Calculated properties

PBEsol ΔSCF on r2SCAN geometries run on diamond cubic Si [Fd-3m], Al on Si's site next to interstitial Ni, charge -1, atom: Ni with 5 Si at 2.28 to 2.37 Å and 1 Al at 2.39 Å, part of the defect (remark: such values missed their lab check, which had only other elements; one k-point can split like atoms by about 0.3 eV) finished: core-level Ni 2p binding-energy shift (relative to interstitial Ni at charge 0) = -0.47 eV